DFT results

tungsten (Im-3m), interstitial oxygen atom at a ⟨100⟩-type edge dislocation, ⟨100⟩(011) slip system, dislocation line along ⟨011⟩, one defect every 8.9 Å along the dislocation; RPBE on PBEsol geometries (remark: the same calculation in r2SCAN missed its lab check); binding energy to the dislocation (positive = attractive): 3.96 eV
clean β-Ga2O3(010) surface, O atom (bonded to H and C; donating an H bond to O) of intact adsorbed acetic acid, adsorbed at an areal density of 0.73/nm²; r2SCAN ΔSCF on r2SCAN+rVV10 geometries (remark: its lab check passed, but had no case like this; the surface is metastable, as it has a lower form; at best metastable, as a reacted form is lower; a bond of the surface opens); EB(O 1s) (adsorbate-free surface E_vac = 0, calibrated to one experimental line): 537.51 eV; ΔBE(O 1s) vs. the substrate peak: 1.17 eV; initial-state O 1s chemical shift referenced to the substrate signal: -0.09 eV; core-hole screening contribution to the O 1s BE shift relative to the substrate signal: 1.26 eV
the aqueous cleavage of the Sc-N bond of ScCl2(H2O)-NHSc(OH)2(H2O) (a cluster model of ScN) by HF, 3 further explicit waters, etchant at 1 mol/L, a path on which the metal first binds the new group; LC-ωPBE-D3(BJ)/SMD//B3LYP-D4 (remark: this method missed its lab check; the metal has fewer neighbors than in many solids, so may react far more easily than its film; the metal may hold too few waters; ωB97M-V's barriers on metals are below measured ones; forms with a further bridge, which can be much lower, were left out); largest free energy barrier at 25 °C measured from the reactants or any preceding minimum: 63.6 kJ/mol; log10 of the Eyring rate constant per bond (s⁻¹) at 25 °C and 1 M etchant: 1.7
C-type yttrium oxide, scandium substituting for yttrium, lowest-energy configuration for each charge state; DD-r2SCAN (remark: not checked against measurements); P_min (q = 0), lowest principal value of the elastic dipole tensor Pij (P > 0 for expansion): -8.4 eV; middle principal value of the elastic dipole tensor Pij at q = 0 (positive = expands the crystal): -8.4 eV; highest principal component of the elastic dipole tensor, P_max (charge state 0, positive for expansion of the host): -6.3 eV
the aqueous cleavage of the Al-As bond of Al(OH)2(H2O)-AsH2 (a cluster model of AlAs) by HCl, 3 further explicit waters, etchant at 1 mol/L, its parts already together, direct path with no adduct; r2SCAN-D4/SMD//B3LYP-D4 (remark: this method missed its lab check; the change with temperature is unreliable; the metal has fewer neighbors than in many solids, so may react far more easily than its film; the metal may hold too few waters; ωB97M-V's barriers on metals are below measured ones); per-bond log10 TST rate (rate in s⁻¹) for 1 M preassociated etchant at T = 80 °C: 7.1
a-InGaZnO4 (low density, 4.75 g/cc), O atom (neighbours Ga at 1.82 Å (which has 4 O), Ga at 1.83 Å (4 O); 3.11 Å from the defect) at an O vacancy (charge 0; the missing O was bonded to 2 In, 1 Ga and 1 Zn; nearest metals Ga at 2.0 Å, Zn at 2.5 Å, In at 2.6 Å, In at 2.9 Å and Zn at 3.3 Å), broadened by 1 eV, energy scale aligned to the experimental peak of ZnO; r2SCAN with half a core hole (remark: not checked against measurements; a learned potential made the glass); maximum cross-section σ_max of the 1st of 2 O K-edge absorption peaks: 1.21 Mb; peak absorption cross section at the oxygen K edge (2nd peak out of 2): 0.62 Mb
amorphous In-Ga-Zn oxide (In:Ga:Zn = 3:2:1), O atom (of a hydroxyl; neighbours Ga at 1.99 Å (which has 5 O), In at 2.25 Å (6 O), In at 2.28 Å (6 O); H at 1.008 Å; 1.01 Å from the defect) at interstitial H (charge +1; as a hydroxyl; nearest metals In at 2.6 Å, In at 2.6 Å, Ga at 2.6 Å, Ga at 2.7 Å and In at 3.0 Å), 1 eV broadening, energy scale calibrated to ZnO's measured peak; LAK with a full core hole on r2SCAN geometries (remark: such values missed their lab check; a learned potential made the glass); photon energy at which the O K-edge absorption cross section first reaches 0.25 Mb: 533.28 eV; centroid energy of the O K-edge absorption spectrum between 528 and 548 eV: 539.60 eV; photon energy of the 1st of 2 absorption maxima at the oxygen K edge: 535.2 eV; position of the 2nd of 2 oxygen K-edge absorption peaks: 539.6 eV
a bilayer of α-In2Se3-type In2Te3 (fourfold side down) on α-In2Se3-type In2Te3 (fourfold side up) in AcBbA BcCaB stacking, sites lettered from the bottom, anions in capitals; rev-vdW-DF2 (remark: not checked against measurements; a layer's own planes slip at some shifts, so it may keep its form only by symmetry; sensitive to the choice of valence shells); vdW gap d_vdW (atomic plane to atomic plane): 3.225 angstrom